Computed values

| Crystal | Symmetry | Case | Theory | Remark | Result |
|---|---|---|---|---|---|
| decomposition of surface-bound CHCHCCH to surface-bound CHCHCC and hydrogen adatom on Cu(111) | - | - | RPBE//rev-vdW-DF2 | - | forward activation barrier from the adsorbed reactant 1.36 eV |
| monoclinic HfO2 | P21/c | Sn on Hf's site next to a vacancy of O, in its lowest form at each charge | DD-r2SCAN | its two charges lie on unlike sites or axes; not checked against measurements | (+2/0) charge transition level above the VBM 3.51 eV; linear pressure coefficient of ε(+2/0) − E_VBM 0 meV/GPa; d(EC − ET)/dp, +2/0 level 8 meV/GPa |
| amorphous SiO₂ with a surface Si-CH₃ density of 4.1 nm⁻² | - | C atom (in C6H10; bonded to 3 H and C; one of 2 alike) of reacted 3-hexyne (turned into C7H13 (with CH3 from the slab, on Si)), coverage 0.69 per nm² | r2SCAN ΔSCF on r2SCAN+rVV10 geometries | its lab check passed, but had no case like this; one small patch, and a learned potential made the glass; other products may be lower | BE(C 1s) relative to E_vac of the surface prior to adsorption (single-line experimental calibration) 289.34 eV |
| hydroxylated monoclinic ZrO2(-111), with 4.5 bridging OH per nm² | - | C atom (bonded to 3 H and Si; one of 3 alike) of intact adsorbed SiMe3Cl, coverage 0.75 per nm² | PBEsol ΔSCF on r2SCAN+rVV10 geometries | its lab check passed, but had no case like this; at best metastable, as a reacted form is lower | BE(C 1s) relative to E_vac of the surface prior to adsorption (single-line experimental calibration) 289.84 eV |
| argutite (germania) | - | O vacancy defect, charge 0, atom: Ge with 5 O at 1.90 to 1.94 Å, 1.8 Å from the defect | r2SCAN | the vacancy's electrons may be shared out unevenly | net Bader charge on Ge in the ground state 1.99 e; Bader charge difference Δq of Ge (defective minus pristine crystal) -0.59 e |
| LaNi2AsN | Cmcm | r2SCAN structure, axes a < c < b | r2SCAN + spin-orbit coupling | - | ρλ along the a axis at constant λ 13.2 ×10⁻¹⁶ Ω m²; (ρ₀λ)_b, constant mean free path 19.4 ×10⁻¹⁶ Ω m²; product of bulk resistivity and electron mean free path for current along c, with constant mean free path 14.5 ×10⁻¹⁶ Ω m²; constant-mean-free-path ρλ (harmonic mean over the three principal axes) 15.3 ×10⁻¹⁶ Ω m² |
| O-precovered Ru(0001) (0.25 ML, hcp hollows, 2×2 overlayer) | - | reaction N2H4 → NHNH2* + H* (dissociative adsorption), 1.01 nm² cell | transition-state theory on RPBE//r2SCAN+rVV10 | r2SCAN+rVV10 missed its lab check on barriers | log10 of the rate constant in s⁻¹ from the adsorbed state at 100 °C 6.2; log10 of the rate constant in s⁻¹ from the adsorbed state at 200 °C 7.5; log10 of the rate constant in s⁻¹ from the adsorbed state at 300 °C 8.3; log10 of the rate constant in s⁻¹ from the adsorbed state at 400 °C 8.9 |
| cyclo-C(CH₃)CH₂CH₂CH₂CH₂CH adsorption structure on Mo(110) | - | - | optB88-vdW//rev-vdW-DF2 | the same calculation in rev-vdW-DF2 missed its lab check | adsorption energy, with more negative values meaning stronger binding -1.42 eV; formation energy (reference species: CH₄(g), H₂(g)) 4.25 eV |
| CuAl₂ (copper dialuminide) | I4/mcm | - | PBEsol on rescaled r2SCAN geometries | not checked against measurements | bulk Sharvin conductance per unit area in the [001] direction at 300 K 1.14 ×10¹⁵ S/m² |
| low-density a-InGaZnO₄ model with ρ = 4.75 g·cm⁻³ | - | O atom (of a hydroxyl; neighbours Zn at 2.05 Å (which has 5 O), In at 2.21 Å (5 O), In at 2.37 Å (6 O); H at 0.981 Å; 0.98 Å from the defect) at interstitial H (charge +1; as a hydroxyl; nearest metals In at 2.6 Å, In at 2.6 Å, Zn at 2.8 Å, In at 2.8 Å and Zn at 3.0 Å) | LAK ΔSCF on r2SCAN geometries | a learned potential made the glass; without the cell's charged background, about 0.2 eV higher per unit of positive charge | O 1s core-level shift (CLS) from the mean O binding energy in the pristine film 1.36 eV |
| gaseous Cp | - | name: cyclopentadienyl radical | ωB97M-V//ωB97X-D3(BJ) | - | C 2p contribution to the orbital from which the electron is removed in vertical ionisation 99 %; RMS radius of the orbital vacated by vertical ionization 1.6 Å |
| reaction ZrF(OH)(g) + e⁻ → ZrF⁺(g) + OH⁻(g) + e⁻ | - | - | B2GP-PLYP-D3(BJ)//ωB97X-D3(BJ) | not checked against measurements; a ground state's spin is unsure | 0 K thermochemical limit for the reaction 10.50 eV |